DFT (PBE) gives YInSc2N4 (P2/m) an avg. NN distance at the Y site (6 neighbors) of 2.384 angstrom.